{"compound": "polar orthorhombic (Pca21) HfO2 with Nd on 6.25% of the cation sites and compensating vacancies on 1.56% of the O sites", "system": "(111) film at 0% biaxial strain, one quasi-random Hf30Nd2O63 cell, uniform polarization reversal with the polar and spacer layers swapping roles", "method": "r2SCAN+rVV10", "average relative displacement of anions and cations on polarization reversal [Å]": 0.531, "effective charge per anion over the polarization reversal path [e]": -1.94}
{"compound": "polar orthorhombic (Pca21) ZrO2 with In on 6.25% of the cation sites and compensating vacancies on 1.56% of the O sites", "system": "(001) film at 0% biaxial strain, one quasi-random Zr30In2O63 cell, uniform polarization reversal with the polar and spacer layers swapping roles", "method": "r2SCAN+rVV10", "average relative displacement of anions and cations on polarization reversal [Å]": 0.546, "effective charge per anion over the polarization reversal path [e]": -1.97}